Calculations on the W vacancy on Si-terminated C11b WSi2(112) (top atoms shifted to the lowest form found in the cut's own cell) with RPBE (remark: not checked against measurements; its lowest form is Si vacancy plus W vacancy plus Si adatom; may depend on the cell's size; this form of the face wouldn't be stable in equilibrium; may not be converged with the cell's size) yield an effective formation energy (against the bulk, stoichiometric crystal at 300 °C) of 1.04 eV.

Calculations on a surface Al atom (bonded to 3 N, and to O of the adsorbate; 1.7 Å below the adsorbate-free surface's top heavy atom) beside intact adsorbed MeOH on AlN(0001), with three F for every four top Al atoms (coverage 1.00 per nm²) with r2SCAN on r2SCAN+rVV10 geometries (remark: the slab has an unscreened polarization field; a bond of the surface opens) yield a Bader charge of Al (ground state) of 2.43 e and a Bader charge of Al (with the core hole, counting its charge) of 2.74 e.

With HSE, we obtain for tetragonal (P42/nmc) Hf0.75Zr0.25O2 with Mg on 6.25% of the cation sites and compensating vacancies on 3.12% of the O sites (stress-free, one quasi-random Hf23Zr7Mg2O62 cell) (remark: not checked against measurements; the tetragonal cell is distorted, and is tetragonal only on average) a theoretical band gap (counting any defect levels) of 5.89 eV.

Calculations on the etch step (*N)(*O)2Si(NH2) + HF(g) + NH3(g) → (*N)(*O)2SiF + NH3(g) + NH3(g) (HF replacing NH2, with NH3 as the proton's relay) on amorphous Si2N2O with NH2, OH and NH surface densities of 1.7, 3.4 and 3.4 nm⁻², respectively (at the Si that starts bonded to O at 1.63, O at 1.64, N at 1.71 and N at 1.72 Å, whose 1.71 Å bond breaks, 1.18 nm² cell) with RPBE//r2SCAN+rVV10 (remark: r2SCAN+rVV10 missed its lab check on barriers; a higher saddle may lie on the way; a proton is already shared or passed in the adsorbed state; its edge-sharing tetrahedra may be unusually reactive; one patch of a glass that a learned potential made; one site of one small amorphous model; other bonds change too; the saddle covers only a later part of the step; the saddle may be that of another motion; the surface is metastable, as it has a lower form) yield an activation barrier (from the adsorbed state) of 0.38 eV.